Simulation summary

Crystal  Symmetry  System  Method  Remark  Result
the reaction W(CH3C(CH2)(CH3)N)((CH3)3CN)* → W((CH3)3CN)* + CH3C(CH2)(CH3)N* on Si-terminated tetragonal WSi2(112)  -  -  harmonic transition-state theory on RPBE//rev-vdW-DF2  the saddle has no imaginary mode on a rigid slab  log10 of the forward rate constant in s⁻¹ (200 °C) -5.4; log10 of the forward rate constant in s⁻¹ (300 °C) -2.2; log10 of the forward rate constant in s⁻¹ (400 °C) 0.0; log10 of the backward rate constant in s⁻¹ (300 °C, per site at unit coverages) -2.6
diamond (carbon)  -  Sn on a lattice site, electrically neutral, 1x10^20 defects/cc  PBEsol (partly with r2SCAN force constants) + T-matrix and Boltzmann transport  the same calculation in r2SCAN missed its lab check; from a small supercell, whose images affect the defect strongly  mean phonon-defect scattering rate from the force-constant change alone (4 THz) 0.21 ns⁻¹; mean phonon-defect scattering rate from the force-constant change alone (6 THz) 1.1 ns⁻¹; mean phonon-defect scattering rate from the force-constant change alone (8 THz) 4.2 ns⁻¹; mean phonon-defect scattering rate from the force-constant change alone (12 THz) 40 ns⁻¹; mean phonon-defect scattering rate from the force-constant change alone (16 THz) 180 ns⁻¹; mean phonon-defect scattering rate from the force-constant change alone (24 THz) 88 ns⁻¹
a-InZnO (In:Zn = 1:1)  -  O atom (bonded to 2 In and 2 Zn at 1.95 to 2.23 Å), no defects, quench #1  HSE06 on r2SCAN geometries  such values missed their lab check; a learned potential made the glass  quadrupole coupling C_Q of ¹⁷O -2.11 MHz
cadmium telluride  -  substitutional vanadium on the Cd site  r2SCAN+rVV10 with HSE06 band edges  such peaks were too low in GaN; this method missed its lab check on levels  emission peak if radiative (hole capture at charge 0) 0.63 eV
a free-standing (-111) film of 6 cation layers cut from monoclinic (P21/c) ZrO2  -  bare, doped with 1 La for Zr and 1 interstitial H per 44 Å² cell, dopants in the outermost cation layer  one-shot HSE06 on r2SCAN+rVV10 orbitals and geometries  not checked against measurements  solution energy (taking up hexagonal La2O3 and H2O and giving off monoclinic ZrO2) -1.736 eV per La
a-HfSiO$_{4}$  -  one Kr atom, in the ring of 3 Hf, 4 Si and 7 O forming one cell's limiting constriction, whose centre lies 1.94 Å from the nearest atom of the undistorted network, shortest contact 2.53 Å for Kr···O  rev-vdW-DF2 on r2SCAN+rVV10 geometries  not checked against measurements; a learned potential made the glass; bonds of the glass change  barrier to permeation (highest point of the easiest path through the glass, relative to the free gas) 2.79 eV; barrier to diffusion (highest point of the easiest path through the glass, relative to the lowest site) 2.45 eV
amorphous oxide with a metal composition of In:Ga:Zn = 5:1:6  -  O atom (neighbours Zn at 1.94 Å (which has 3 O), In at 2.09 Å (6 O), In at 2.16 Å (6 O); 3.1 Å from the defect) at an O vacancy (charge 0; the missing O was bonded to 1 In, 1 Ga and 1 Zn; nearest metals Zn at 1.5 Å, Ga at 1.7 Å, In at 2.7 Å, Zn at 3.2 Å and Zn at 3.4 Å), convolved with a 1 eV broadening function, energies calibrated on the observed peak of ZnO  r2SCAN with a full core hole  such values missed their lab check; a learned potential made the glass; it may ionize in a larger cell  peak energy of the O K-edge absorption (5th of 5 peaks) 544.4 eV
the gas-phase reaction WCl5 + C6H5OH → W(OC6H5)Cl4 + HCl  -  second reactant: a molecular model of a phenolic hydroxyl; surface modeled: an oxidised carbon mask, or a resist  ωB97X-D3(BJ)  -  reaction entropy at 298 K and 1 bar -15.2 J/(mol K); zero-point contribution to the reaction enthalpy -11.7 kJ/mol
the gas-phase ion-pair formation e⁻ + Co(MeCp)(CO) → Co(CO)⁺ + MeCp⁻ + e⁻  -  -  B2GP-PLYP-D3(BJ)//ωB97X-D3(BJ)  not checked against measurements; spin-contaminated  thermochemical threshold energy at 0 K 8.99 eV
gas-phase dissociative ionization e⁻ + WF5(OSiMe3) → WF5 + OSiMe3⁺ (rearranged) + 2 e⁻  -  -  r2SCAN-D4//ωB97X-D3(BJ)  not checked against measurements  thermochemical threshold energy at 0 K 11.02 eV
gaseous GaMe2Cl  -  name: chlorodimethylgallium  CCSD(T)//ωB97X-D3(BJ)  -  vertical ionization energy 10.18 eV
polar orthorhombic (Pca21) ZrO2 with N on 3.12% of the anion sites and compensating vacancies on 1.56% of the O sites  -  stress-free, Zr32O61N2 cell, uniform polarization reversal with the polar and spacer layers swapping roles  HSE06 on r2SCAN+rVV10 geometries  -  calculated band gap (at the transition state) 4.38 eV
V substituting for Nb at a (11$\bar{2}$0)-oriented 180° domain wall in R3c LiNbO$_{3}$  -  for the Y wall, with a charge-0 defect at (0.5, 0.5, 0.5) in rhombohedral coordinates of the non-polar parent and a wall defect density of 1 per 82 Å²  r2SCAN on r2SCAN+rVV10 geometries  not checked against measurements  binding energy to the wall (positive if they attract) 0.006 eV; size of its energy difference between the two domains 0.000 eV
a-InGaO (In:Ga = 3:1)  -  O atom (bonded to 2 In and 1 Ga; 3.65 Å from the defect) at interstitial H (charge -1; as a hydroxyl; nearest metals In at 2.6 Å, In at 2.8 Å, In at 2.8 Å, In at 2.9 Å and Ga at 3.0 Å)  DFT (r2SCAN)  such values missed their lab check; a learned potential made the glass; the structure isn't a minimum in HSE06; it may ionize in a larger cell; metals trap two of the electrons, and in HSE06 such forms are almost never as stable as charge +1; includes a lasting rearrangement of the glass  quadrupole coupling C_Q of ¹⁷O 4.06 MHz; field-gradient asymmetry η 0.80
appearance of H⁺ from gaseous WH$_{2}$Cl$_{2}$ under electron impact (co-products: WHCl$_{2}$ + 2 e⁻)  -  -  PBE0-D3(BJ)//ωB97X-D3(BJ)  not checked against measurements  thermochemical threshold energy at 0 K 16.45 eV
first transition state in the aqueous cleavage of the Si-Si bond of SiH2(OH)-SiF3 (a cluster model of silicon) by HF2⁻  -  3 further explicit waters, etchant at 1 mol/L, associative path; at this point: Si-F forms  ωB97M-V/SMD//B3LYP-D4  -  Si-Si Wiberg bond order (bond to the leaving group) 0.86; intrinsic atomic orbital charge on the central Si 0.87 e; intrinsic atomic orbital charge on the leaving Si 1.60 e; Si-F Wiberg bond order (forming bond) 0.10
Ge-doped InGaZnO$_{4}$ (R3m, 11.1% of Ga sites substituted, 1.4×10²¹ cm⁻³)  -  Ga/Zn layer-ordered crystal, periodic neutral dopants, pristine r2SCAN cell, no SOC  DFT (r2SCAN)  the same calculation in HSE06 missed its lab check  optical effective mass along c (undoped host with as many electrons in rigid bands) 0.519 m_e; optical effective mass perpendicular to c (undoped host with as many electrons in rigid bands) 0.444 m_e
SrCu2Si2  I4/mmm  -  r2SCAN + Boltzmann transport  this method missed its lab check  phonon-limited resistivity at 373 K (along a) 15.1 μΩ cm; phonon-limited resistivity at 373 K (along c) 10.0 μΩ cm; phonon-limited resistivity at 373 K (averaged over directions) 12.9 μΩ cm
gas-phase DEA reaction WHCl$_{3}$ + e⁻ → WCl$_{3}$⁻ + H  -  -  ωB97M-V//ωB97X-D3(BJ)  not checked against measurements  thermochemical threshold energy at 0 K 0.98 eV
gaseous CH3CICH3  -  -  ωB97M-V//ωB97X-D3(BJ)  not checked against measurements  adiabatic ionization energy 7.07 eV
gas-phase reaction Zn(OMe)2 → Zn(OMe) + OMe  -  -  a collision-limit estimate on ωB97M(2)//PBE0-D3(BJ)  not checked against measurements  log10 of an upper bound on the high-pressure rate constant in s⁻¹ (200 °C) -19.7; log10 of an upper bound on the high-pressure rate constant in s⁻¹ (300 °C) -13.0; log10 of an upper bound on the high-pressure rate constant in s⁻¹ (400 °C) -8.3
single layer of In$_{2}$S$_{3}$ adopting an α-In$_{2}$Se$_{3}$-type lattice  -  at -1% biaxial strain, in a form with sixfold metals and the middle anion moved along a lattice vector, on the polar form's lattice  r2SCAN+rVV10  not checked against measurements  energy relative to the polar form -54.99 meV per 5-atom cell
H-atom loss on electron ionization of gaseous CHF$_{2}$Cl (products: CF$_{2}$Cl⁺ + H + 2 e⁻)  -  -  PBE0-D3(BJ)//ωB97X-D3(BJ)  -  thermochemical threshold energy at 0 K 12.65 eV
freestanding anatase-phase (I41/amd) TiO$_{2}$ nanosheet with (101) faces and 2 cation layers  -  adsorbate-free  one-shot HSE06 on r2SCAN+rVV10 orbitals and geometries  this method missed its lab check; the k-mesh can miss a band edge  ionisation energy (from the bulk band edge, mean of both faces) 8.22 eV